Q: What does DFT (r2SCAN) give for Ba3Ga3Si (Imm2, No. 44)?
A: The degree of current spin polarization (negative when minority-spin dominated) is 13 %, the minimum plasma frequency over all directions is 0.91 eV, the maximum plasma frequency over all directions is 1.89 eV, the product of bulk resistivity and electron mean free path is 53.7 10⁻¹⁶ Ω m², the ρλ along the best axis is 37.1 10⁻¹⁶ Ω m² and the (ρλ)_max (worst axis) is 159.6 10⁻¹⁶ Ω m².

Q: What does r²SCAN+U give for pyrochlore Lu2Mn2O7?
A: The calculated smallest direct band-gap energy Eg,dir is 1.81 eV and the calculated band gap including spin-orbit coupling is 1.63 eV.

Q: What does Meep, on r²SCAN give for Fe2Ir (Cmcm, No. 63)?
A: The photomask dense-line image contrast is 93.8 % and the mask-induced best-focus difference between two pitches is 11.8 nm.

Task: estimate the DFT (r2SCAN) result for Zr9C2N4 (P-3c1, No. 165).
Answer: maximum magnetic moment on an individual atom 0.02 μ_B, μ0M 0.03 T and magnitude of the spin polarization at the Fermi level 12 %

Q: What does hybrid DFT (HSE06) give for RbLuO2 (R-3m, No. 166)?
A: The calculated smallest direct band-gap energy Eg,dir is 5.16 eV.

Q: What does Meep, on r²SCAN give for GeSiTe3 (P-31m, No. 162)?
A: The 193 nm extinction ratio as a wire-grid polarizer is 15.6 dB and the transmission of the wire grid at 193 nm is 31 %.

Task: estimate the HSEsol, of the electrons alone, at long wavelengths result for MgCd3S4 (P-43m).
Answer: birefringence 0.000 and optical refractive index 2.202

Task: estimate the DFT (r2SCAN) result for Ge5Te6 (C2/m, No. 12).
Answer: E_f 0.01 eV atom⁻¹

Q: What does DFT (r2SCAN) give for HfCo2Si2 (I4/mmm)?
A: The ρ is 8.96 g/cm³, the ΔE vs. competing phases is -11 meV/atom, the cohesive energy is 5.72 eV atom⁻¹ and the D(EF) is 0.40 per eV per atom.

Q: What does strained cells' stresses (r²SCAN+rVV10) give for Bi2SeS2 (Pnma, No. 62) (temperature: 600, bands: hse06, carriers: electrons, doping: 19)?
A: The longitudinal modulus M passed to AMSET is 52 GPa.

Task: estimate the r²SCAN+rVV10 result for BeSnSb2 (I-42d, No. 122).
Answer: rigidity modulus 35 GPa and Young's modulus (Y) 86 GPa

Q: What does DFT (r2SCAN) give for ordered BeSiAs1.5P0.5 (C2, No. 5)?
A: The Debye velocity vD is 4.64 km/s, the longitudinal sound velocity along the fastest direction is 7.23 km/s, the minimum sound velocity over all directions is 3.66 km/s, the longitudinal acoustic impedance of the polycrystalline aggregate is 25.5 MRayl and the Cahill–Watson–Pohl κL,min at T = 300 K is 1.03 W/(m·K).

Q: What does DFT (r2SCAN) give for V5SiB2 T2 phase (wavelength: 430, thickness: 10)?
A: The CIELAB yellow-blue coordinate b* is 1, the C* is 3, the solar absorptance of a flat surface is 44 %, the T_vis (daylight, 10 nm thick film) is 22 %, the bandwidth of hyperbolic dispersion is 0.00 eV and the polarization-dependent reflectance difference (430 nm) is 4 points.

Q: What does DFT (r2SCAN) give for Nb3Mo3Al2 (Pmm2, No. 25)?
A: The magnetic moment per atom is 0.00 μB per atom.

Task: estimate the PBEsol, with the gap widened to HSE06's result for HgBeS2 (I-42d).
Answer: electronic part of the relative permittivity after widening the bandgap to that of HSE06 6.4 and static relative permittivity εr with the bandgap opened to match HSE06 13.8

Task: estimate the r²SCAN+DMFT at 600 K with a fixed double counting, paramagnetic, from the conductivity under 0.5 eV result for Y3Co13B2 (P6/mmm, No. 191).
Answer: plasma energy from the DMFT conductivity integrated up to 0.5 eV 4.60 eV

Q: What does DFT (r2SCAN) give for the (121) ordered LaSe1.75S0.25 surface (P1, No. 1)?
A: The surface energy per unit area is 0.57 J/m².

Task: estimate the DD-r²SCANH result for corundum (Al2O3).
Answer: difference between the lowest direct and fundamental band gaps (E_dir − Eg) in DD-r2SCANH 0.00 eV

Q: What does r²SCANh give for Bi2TiO5 (Cmc21)?
A: The E_f is -2.06 eV atom⁻¹.

Task: estimate the linear response in r²SCAN result for ScGe2 (Cmcm).
Answer: electron-phonon coupling constant λ (r2SCAN) 0.50

Q: What does DFT (r2SCAN) give for NbPtGe (Pnma, No. 62)?
A: The min. mode Gruneisen parameter at Γ (wavenumbers over 50 cm⁻¹) is 1.29, the mode Grüneisen parameter of the highest-frequency zone-center phonon is 1.74, the pressure coefficient dν/dP of the highest optical mode at Γ is 2.38 cm⁻¹ per GPa, the highest Γ-point phonon frequency without LO–TO splitting is 278 cm^-1, the pressure slope dν/dP of the highest-wavenumber Raman band is 2.38 cm⁻¹ per GPa and the bulk modulus from hydrostatic compression is 202 GPa.

Q: What does Slack's formula on r²SCAN+U's elastic constants give for CuV2O6 (P-1, No. 2)?
A: The lattice thermal conductivity at 300 K from the Slack model is 4.17 W/(m·K).

Task: estimate the DFT (r2SCAN) result for AlN.
Answer: phononic thermal conductivity κph parallel to the crystallographic a axis at 300 K from the BTE at the r2SCAN level 341.64 W/(m·K), lattice thermal cond. κ_latt ∥ b (T = 300 K, r2SCAN, Boltzmann eq.) 341.64 W/(m·K), lattice contribution to the c-axis thermal conductivity at 300 K from Boltzmann transport theory at the r2SCAN level 308.54 W/(m·K), phonon mean free path at 50% cumulative lattice thermal conductivity at 300 K (BTE, r2SCAN) 261.9 nm, average LTC at 300 K excluding isotope scattering, from r2SCAN Boltzmann transport calculations 330.93 W/(m·K) and 4ph scattering rate Γ_4ph normalised by the total rate for heat-carrying modes at 300 K (BTE with r2SCAN force constants) 2.1 %
Experimentally, it has a thermal conductivity of 2.85 W/(cm K) (2H).

Q: What does DFT (r2SCAN) give for LaHfPd6 (Fm-3m, No. 225)?
A: The ρ is 11.66 g/cm³, the ΔE vs. competing phases is 22 meV/atom, the cohesive energy is 5.19 eV atom⁻¹ and the D(EF) is 0.12 per eV per atom.

Q: What does r²SCANh give for HgGeN2 (Pna2_1, No. 33)?
A: The volume is 13.4 Å³/atom.

Q: What does r²SCAN+rVV10 give for Y4ZnTe3 (Cmmm, No. 65)?
A: The E_f is -1.28 eV atom⁻¹.

Task: estimate the DFT (r2SCAN) result for LiSc5In3 (P6_3/mcm, No. 193) (remark: the magnetic order is undecided).
Answer: magnetic moment per atom 0.00 μB per atom

Q: What does DFT (r2SCAN) give for Ti2Sn3 (Cmce, No. 64)?
A: The volume is 20.9 Å³/atom.

Task: estimate the r²SCAN+rVV10 result for Ac3AlSe6 (Cmc2_1, No. 36).
Answer: volume 31.8 Å³/atom

Q: What does hybrid DFT (HSE06) give for Er2AlS (Cmcm, No. 63) (remark: 4f moments left out)?
A: The magnetic moment per atom is 0.00 μB per atom.

Q: What does AMSET (on r²SCAN's bands) give for MgO2 (Pa-3, No. 205)?
A: The electron mobility in the photodiode is 8.6 cm²/Vs and the hole mobility in the photodiode is 4.4 cm²/Vs.

Task: estimate the DFT (r2SCAN) result for Mg2ZrSn (P4/nmm, No. 129).
Answer: calculated energy band gap 0.00 eV